Simulation summary

Q: What does r2SCAN+SOC + Boltzmann transport with a constant mean free path give for AuLi2Sn (No. 216) (r2SCAN-optimized geometry) (remark: not checked against measurements)?
A: The transverse orbital magnetoresistance Δρ/ρ at Bλ = 100 T nm (averaged over three axes) is 0.51 %, the transverse orbital magnetoresistance Δρ/ρ at Bλ = 1000 T nm (averaged over three axes) is 21 %, the longitudinal Lorentz-force magnetoresistance Δρ/ρ_0 (three-axis mean, B × mean free path = 100 T nm) is 0.50 % and the longitudinal Lorentz-force magnetoresistance Δρ/ρ_0 (three-axis mean, B × mean free path = 1000 T nm) is 17 %.

Q: What does ωB97M-V/SMD//B3LYP-D4 give for the aqueous cleavage of the Si-N bond of Si(NH2)3-N(CH3)2 (a cluster model of SiCN) by HF with H3O⁺ (3 further explicit waters, etchant at 1 mol/L, its parts already together, associative path) (remark: this method missed its lab check; the change with temperature is unreliable; probably overstates the barrier, as another protonated group would leave first; ωB97M-V's Si-N barriers are far below those from measured etch rates)?
A: The overall free-energy barrier ΔG‡ (80 °C, largest climb from the reactants or any earlier minimum) is 43.6 kJ mol⁻¹ and the base-10 logarithm of the per-bond Eyring rate in s⁻¹ at 80 °C and a pre-associated etchant concentration of 1 mol L⁻¹ is 6.4.

Q: What does B3LYP-D4/C-PCM with 12 explicit outer waters give for [Co(C2H3O2)(OH)(H2O)4] dissolved in water (octahedral, quartet, ligand bound by 1 carboxyl O; ligand, in any protonation state: acetate)?
A: The mean length of the Co–O bonds to the ligand's carboxyl donors is 2.124 Å, the mean Co–OH bond distance is 2.043 Å, the ⟨r(Co–OH2)⟩ is 2.179 Å, the number of hydrogen bonds donated to outer-sphere water molecules is 7 and the number of solute–outer water hydrogen bonds with the solute as acceptor is 6.

Q: What does HSE06 (partly with r2SCAN force constants) + T-matrix and Boltzmann transport give for Co at a substitutional site (CoSi) in diamond cubic silicon (No. 227) (defect charge +1, carrier-phonon scattering not included) (remark: the same calculation in r2SCAN missed its lab check on dopants that give free carriers; from a small supercell, whose images affect the defect strongly)?
A: The threshold defect concentration (10% decrease in lattice thermal conductivity κ_lat, 300 K) is 6.5e+18 per cm³ and the threshold defect concentration (50% decrease in lattice thermal conductivity κ_lat, 300 K) is 1.3e+20 per cm³.

Task: estimate the transition-state theory on rev-vdW-DF2//r2SCAN+rVV10 (no better than guessing on published processes) result for the initial uptake of tetrakis(dimethylamido)hafnium after the inhibitor HCOOH (100 Pa; a full layer wherever it stays) on bare W(110) versus amorphous Si3N4 with 4.3 NH2 and 4.3 NH per nm² (p_precursor = 10 Pa) (remark: this method missed its lab check on sticking probabilities; first steps on ideal surfaces, not a film's selectivity; one patch of a glass that a learned potential made; the slab has a lower form; this approach missed its lab check on selectivity; uptake on Si3N4 is rough; uptake on W(110) may be too high).
Answer: log10 of the ratio of the uptake rate on W(110) to that on Si3N4 at 150 °C -6.3

Task: estimate the PBE0-D3(BJ) result for the gas-phase reaction SiCl3(NH2) → SiCl3 + NH2.
Answer: d_reactant(Si-N), leaving ligand 1.683 Å, total Wiberg-Mayer bond order to the leaving ligand 0.90, inverse compliance constant of the breaking bond 444 N/m, net charge on the dissociating ligand in the undissociated reactant from Bader analysis -0.75 e and D_e to unrelaxed fragments 460 kJ mol⁻¹

Q: What does r2SCAN+rVV10 give for H2O adsorbate on a bare β-Si3N4(0001) slab (coverage 0.67 per nm², reacted: split into OH (on Si) and H (on N), 1 O-H bond opened) (remark: not checked against measurements; the surface is metastable, as it has a lower form; other products may be lower)?
A: The energy change on reactive adsorption of the gas-phase molecule (negative if exothermic) is -4.14 eV.

Q: What does HSE06 give for an O vacancy near the interface of SiO2 on a Si0.75Ge0.25(110) layer strained to the Si lattice (SiO2 (amorphous), 5.5 Å in from interface 2, site with silicon coordination 2, μ_e at the Si0.75Ge0.25 valence band top, energy referred to O2 molecules) (remark: one site in one model; not converged with the cell's size; not checked against measurements)?
A: The formation energy (q = +2) is 8.25 eV.

Q: What does PBE0-D3(BJ)//ωB97X-D3(BJ) give for gaseous SnCl (name: tin monochloride) (remark: not checked against measurements)?
A: The vertical ionization energy is 7.26 eV, the adiabatic ionization energy is 7.19 eV, the vertical electron affinity EA_v is 1.25 eV, the adiabatic electron affinity is 1.38 eV and the vertical electron detachment energy of the anion is 1.47 eV.

Q: What does scalar-relativistic ωB97M-V give for a two-atom system of uncharged Rh and Ba in free space (pair energy minus the sum of the isolated-atom energies, lowest state found) (remark: not checked against measurements)?
A: The interaction energy ΔE_int at 1.4 Å is 37.22 eV, the interaction energy ΔE_int at 1.5 Å is 21.51 eV, the interaction energy ΔE_int at 1.6 Å is 11.53 eV, the interaction energy ΔE_int at 1.8 Å is 1.418 eV, the interaction energy ΔE_int at 2 Å is -2.036 eV and the interaction energy ΔE_int at 2.2 Å is -2.770 eV.

Q: What does ωB97M-V//ωB97X-D3(BJ) give for the gas-phase dissociation HfF2(NMe2)2⁺ → HfF2(NMe2) + NMe2⁺ (remark: not checked against measurements; a ground state's spin is unsure; the ion is taken intact, though it has a lower isomer)?
A: The 0 K dissociation energy is 5.11 eV.

Task: estimate the detailed balance with unit sticking on optB88-vdW//rev-vdW-DF2 result for HMe-amd adsorbed on Al/Rh-terminated RhAl(110) (HMe-amd: N,N'-dimethylacetamidine) (remark: the same calculation in rev-vdW-DF2 missed its lab check on binding energies).
Answer: log10(k_des/s⁻¹) at 200 °C 5.4, log10(k_des/s⁻¹) at 300 °C 7.9 and log10(k_des/s⁻¹) at 400 °C 9.7

Task: estimate the PBEsol result for the band of the O-H stretch of weakly hydrogen-bonded OH bonded to two Zr (one mode per cell) at the reacting site after the step O-H* + MoO2Cl2 → O-MoO2Cl* + HCl on hydroxylated monoclinic ZrO2(-111), with 4.5 bridging OH per nm² (1.3 nm² cell) (remark: not checked against measurements; the product may have lower forms; rough, from few k-points).
Answer: sum of the two in-plane components of the infrared intensity per cell 410 km/mol

Q: What does rev-vdW-DF2//r2SCAN+rVV10 give for the etch step *NiF + *F → NiF2(g) (the Ni is an adatom, and takes F from the terrace) on NiAl(110) with 1.1 fluorine atoms per square nanometre on the terrace (0.92 nm² surface cell) (remark: not checked against measurements; its electronic state is in doubt)?
A: The reaction energy to the adsorbed products, before desorption is 0.17 eV and the reaction energy to the adsorbed product in its lowest form found is -0.08 eV.

Q: What does optB88-vdW//rev-vdW-DF2 give for the reaction CH* → C* + H* on Si-terminated TiSi(210) (axes b < c < a) (remark: not checked against measurements; the surface itself rearranges)?
A: The surface reaction energy ΔE, each adsorbate in its own cell is 0.70 eV.

Q: What does HSE06 ΔSCF on r2SCAN+rVV10 geometries give for an Al atom (bonded to 3 C, and to O of the surface) of intact adsorbed AlEt3 on bare amorphous InGaZnO4 (coverage 0.86 per nm²) (remark: its lab check passed, but had no case like this; one small patch, and a learned potential made the glass; its calibration, in a metal, may not carry over; at best metastable, as a reacted form is lower)?
A: The Al 2p3/2 XPS binding energy referred to the vacuum level of the surface before adsorption and calibrated to a single measured peak is 78.69 eV.

Task: estimate the optB88-vdW//rev-vdW-DF2 result for the elementary step *N(CH3)2 + *HCOOH → *HN(CH3)2 + *HCOO on the W(110) surface (remark: the same calculation in rev-vdW-DF2 missed its lab check).
Answer: activation energy relative to the separately adsorbed reactants 0.51 eV

Q: What does ωB97M-V/SMD//B3LYP-D4 give for strained SiO2 etching by HF2⁻(aq) (ring cluster SiF2O(SiH2O)2, Si-O bond broken at SiF2-O) (plus 3 explicit H2O, etchant conc. 1 M, proceeding associatively) (remark: this method missed its lab check)?
A: The gas-phase electronic term ΔE‡_gas of the Gibbs energy of activation at 25 °C is -84.7 kJ mol⁻¹, the implicit solvation term in ΔG‡ (25 °C) is 45.5 kJ mol⁻¹, the ZPE correction to the activation free energy at 25 °C is 7.3 kJ mol⁻¹, the thermal enthalpy contribution to the Gibbs free energy of activation at 25 °C is 2.9 kJ mol⁻¹ and the −TΔS contribution to ΔG‡ at 25 °C is 47.1 kJ mol⁻¹.

Q: What does DD-PBE0 give for Cl on O's site in amorphous In-Ga-Zn oxide (In:Ga:Zn = 2:1:2) (at an O site originally bonded to Zn at 2.01 Å, In at 2.08 Å, In at 2.19 Å, In at 2.24 Å) (remark: a learned potential made the glass; not checked against measurements; one site in one model; the ion has left its site, so it's more like an interstitial near a neutral vacancy)?
A: The (-/+) CTL below the CBM is -0.12 eV.

Task: estimate the r²SCAN result for a N–H defect pair (N(i)–H(i)) in 4H-silicon carbide (No. 186) (4H polytype, charge 0, on the C site with 4 Si at 1.88 to 1.90 Å, atom: N with 1 C at 1.41 Å and 2 Si at 1.69 to 1.70 Å, part of the defect).
Answer: ground-state q_Bader(N) -1.96 e

Task: estimate the ωB97M-V//ωB97X-D3(BJ) result for gaseous Sc(SH)2⁻ (anion of: bis(sulfanyl)scandium).
Answer: ground-state 2S + 1 value 1

Task: estimate the LAK on r2SCAN geometries result for an In atom (bonded to 6 O; 2.67 Å from the defect) at interstitial H (charge -1; as a hydroxyl; nearest metals Ga at 2.6 Å, In at 2.6 Å, Ga at 2.6 Å, In at 2.7 Å and Ga at 3.1 Å) in amorphous InGaZnO_x (In/Ga/Zn molar ratio 2/2/1) (remark: such values missed their lab check, which had only other elements; a learned potential made the glass; it may ionize in a larger cell; metals trap two of the electrons, and in HSE06 such forms are almost never as stable as charge +1).
Answer: ¹¹⁵In C_Q -150 MHz

Q: What does LAK on r2SCAN geometries give for an O atom (neighbours Ga at 1.82 Å (which has 3 O), Ga at 1.91 Å (5 O), Zn at 1.97 Å (5 O); 2.67 Å from the defect) at an O vacancy holding one H (charge 0; as H on metal; the missing O was bonded to 2 Ga and 1 Zn; nearest metals Ga at 1.7 Å, Ga at 1.8 Å, Zn at 2.4 Å, Ga at 2.9 Å and Ga at 3.1 Å) in a-Ga-Zn-O (cation ratio Ga:Zn = 5:1) (remark: a learned potential made the glass; this form is never the stable one in HSE06)?
A: The integrated s spin density within the atom's PAW sphere is 0.003 electrons and the atomic p spin population (PAW sphere) is 0.063 electrons.

Q: What does r2SCAN+rVV10 give for Co(0001) with 25% of its top-layer atoms replaced by Ga (remark: the added element's arrangement is assumed)?
A: The work function φ is 4.71 eV.